Crystal; Symmetry; Method; Absolute value of eQV_zz/h at the chlorine nucleus [MHz]; Highest pure quadrupole resonance frequency of chlorine [MHz]
Ce1 Cl1 O3 Ti1; C2/m; r2SCAN+U; 2.69; 1.49